bare TiN(100) substrate compared with an amorphous Si₃N₄ substrate exposing 4.3 NH₂ and 4.3 NH sites per nm², initial uptake of tricarbonyl(trimethylenemethane)ruthenium after the inhibitor trimethoxy(propyl)silane (100 Pa; a full layer wherever it stays), precursor at 10 Pa by transition-state theory on optB88-vdW//r2SCAN+rVV10 (no better than guessing on published processes) (remark: r2SCAN+rVV10 missed its lab check on sticking probabilities; first steps on ideal surfaces, not a film's selectivity; one patch of a glass that a learned potential made; the limits are for a further step that takes 1 s or no time; the slab has a lower form; this approach missed its lab check on selectivity) => lower bound on log10 of the TiN(100):Si₃N₄ uptake-rate ratio at 150 °C -11.3, lower bound on log10 of the TiN(100):Si₃N₄ uptake-rate ratio at 250 °C 1.6, lower bound on log10 of the TiN(100):Si₃N₄ uptake-rate ratio at 350 °C -0.8, upper limit of log10 of the uptake rate on TiN(100) over that on Si₃N₄ at 150 °C 6.5, upper limit of log10 of the uptake rate on TiN(100) over that on Si₃N₄ at 250 °C 11.2, upper limit of log10 of the uptake rate on TiN(100) over that on Si₃N₄ at 350 °C 9.0